{"compound": "amorphous Si3N4 with surface densities of 4.3 NH2 and 4.3 NH per nm²", "system": "reaction N-H* + Hf(NEtMe)4 → N-Hf(NEtMe)3* + HNEtMe (Hf(NEtMe)4 = tetrakis(ethylmethylamido)hafnium) at a full inhibitor layer of acetic acid (bound by AcOH + NH2* → C2H3O2* + NH3; 4.3 per nm²), surface cell area 1.16 nm², p = 10 Pa", "method": "transition-state theory on HSE06-D3(BJ)//r²SCAN+rVV10", "remark": "not checked against measurements; crowded by its periodic images; its edge-sharing tetrahedra may be unusually reactive; one patch of a glass that a learned potential made; the slab has a lower form; with estimated vibrations", "log₁₀ of the net reaction rate per surface site (s⁻¹) at 150 °C, side reactions ignored": -20.6, "log₁₀ of the net reaction rate per surface site (s⁻¹) at 250 °C, side reactions ignored": -17.9, "log₁₀ of the net reaction rate per surface site (s⁻¹) at 350 °C, side reactions ignored": -16.1}
{"compound": "amorphous oxide of In and Zn in the atomic ratio 1:2", "system": "In atom (bonded to 5 O at 2.11 to 2.25 Å), quenched sample no. 1, free of defects", "method": "HSE06 on r²SCAN geometries", "remark": "such values missed their lab check, which had only other elements; a learned potential made the glass", "¹¹⁵In quadrupole coupling C_Q (eQV_zz/h) [MHz]": 269}
{"compound": "Mo(CH2CCH2)Cp(CO)2 adsorbed on Mo(321)", "method": "rev-vdW-DF2", "q_Bader(ads) [e]": -3.20, "Δφ on adsorption at 1.67 nm² per adsorbate [eV]": -0.54, "highest harmonic wavenumber of the adsorbate [cm-1]": 3161}
{"compound": "MnP-type RhSi(011) slab with one Mo-for-Si substitution 2.6 Å from its Si-terminated surface", "system": "axis convention b < a < c", "method": "rev-vdW-DF2", "vertical position of Mo above the clean surface's outermost atoms [Å]": -2.30, "Mo off-centering distance [Å]": 0.28, "distance between Mo and the closest Rh atom [Å]": 2.37, "distance between Mo and the closest Si atom [Å]": 2.78, "Bader charge on Mo [e]": 0.97, "largest host-lattice atomic displacement u_max [Å]": 0.45}
{"compound": "reaction Ru(Me-amd)(CO)2* → Ru(Me-amd)(CO)* + CO* on Ru(0001)", "system": "Me-amd: N,N'-dimethylacetamidinate", "method": "harmonic transition-state theory on RPBE//rev-vdW-DF2", "decadic logarithm of the forward rate coefficient in s⁻¹ at 200 °C": 9.9, "decadic logarithm of the forward rate coefficient in s⁻¹ at 300 °C": 10.5, "decadic logarithm of the forward rate coefficient in s⁻¹ at 400 °C": 10.9, "lg(k_rev/s⁻¹) at 300 °C, site-normalised, unit coverages": 3.8}
{"compound": "gas-phase dissociative ionization e⁻ + HfCp(OMe) → HfCp⁺ + OCH3 + 2 e⁻", "method": "ωB97M-V//ωB97X-D3(BJ)", "remark": "not checked against measurements; spin-contaminated; a ground state's spin is unsure", "0 K thermochemical threshold energy [eV]": 11.23}
{"compound": "Ir2Si-terminated MnP-type IrSi(101) / 7 atomic planes of Ta-terminated rock-salt TaN(111) / Ir2Si-terminated MnP-type IrSi(101) junction", "system": "bottom-to-top order, 4:12:4 commensurate interface supercell (surface cells per layer), max. strain 3.1%, layer-to-layer twist of close-packed rows 13°, then 13°, top and bottom electrodes aligned", "method": "DFT-r2SCAN", "remark": "an idealized interface; a layer is distorted or partly rebuilt; a lower structure may exist", "interlayer distance between TaN and the upper IrSi [Å]": 2.16, "shortest interfacial N-Si distance, TaN to top IrSi [Å]": 3.46, "shortest interfacial N-Ir distance, TaN to top IrSi [Å]": 3.33, "shortest interfacial Ta-Si distance, TaN to top IrSi [Å]": 2.71, "shortest interfacial Ta-Ir distance, TaN to top IrSi [Å]": 2.60}
{"compound": "amorphous InGaZnO4 with a low mass density of 5.53 g cm⁻³", "system": "O atom (bonded to 1 In, 1 Ga and 1 Zn; 2.79 Å from the defect) at an O vacancy holding one H (charge -1; as H on metal; the missing O was bonded to 1 In and 2 Ga; nearest metals Ga at 1.6 Å, In at 2.3 Å, Ga at 2.6 Å, Zn at 3.5 Å and Ga at 3.5 Å)", "method": "HSE06 on r²SCAN geometries", "remark": "such values missed their lab check; a learned potential made the glass; metals trap two of the electrons, and in HSE06 such forms are almost never as stable as charge +1; includes a lasting rearrangement of the glass", "nuclear quadrupole coupling constant C_Q of ¹⁷O [MHz]": 4.85}
{"compound": "4H-SiC(0001) with each outermost Si capped by one OH", "system": "C atom (in C5H9N2, which has no bond to the surface; bonded to H, C and N; one of 2 alike) of reacted 1,3-dimethylimidazol-2-ylidene (turned into C5H9N2 (with H from the slab, with no bond to the surface)), at a coverage of 1.02/nm²", "method": "HSE06 ΔSCF on r²SCAN+rVV10 geometries", "remark": "not checked against measurements; an idealized termination; other products may be lower", "core-level C 1s binding-energy shift (relative to C bonded to H, C and N in gaseous IMe) [eV]": 1.62}
{"compound": "dried amorphous SiO2, with strained, exposed Si and 1.4 free OH per nm²", "system": "O atom (in C2F3O2; bonded to C, and to Si of the surface) of reacted CF3COOH (split into C2F3O2 (on Si) and H (on O)), coverage 0.69 per nm²", "method": "r²SCAN+rVV10", "remark": "one small patch, and a learned potential made the glass; the surface is metastable, as it has a lower form; other products may be lower", "r(O-C) [Å]": 1.33, "r(O_ads–Si_surf) [Å]": 1.67, "vertical position with respect to the top non-H surface atom prior to adsorption [Å]": 0.5}
{"compound": "Si0.5Ge0.5(100)-(2×1), with one Cl on each dimer atom", "system": "etch step (*Ge)2SiCl2 + HCl(g) → (*Ge)SiCl3 + *GeH (HCl breaking the Si-Ge back bond; once the site has reacted with 1 HCl), at the Si that starts bonded to Cl at 2.05, Cl at 2.07, Ge at 2.40 and Ge at 2.41 Å, whose 2.41 Å bond breaks, 1.22 nm² cell", "method": "RPBE//r²SCAN+rVV10", "remark": "r2SCAN+rVV10 missed its lab check on barriers; includes the strain of a crowded layer; one random arrangement of the alloy; other bonds change too", "activation energy of the reverse reaction [eV]": 1.04}
{"compound": "gas-phase dissociation Ta(NEt)Br3 → Ta(NEt)Br2 + Br", "method": "r²SCAN-D4//ωB97X-D3(BJ)", "remark": "not checked against measurements", "D_0 [eV]": 4.31}